First-principles data

The (1 1 0) face of tetragonal HfNi₈ (#139) (10.7 Å thick) was studied in vdW-DF-C09, where its calculated band-gap energy equals 0.00 eV.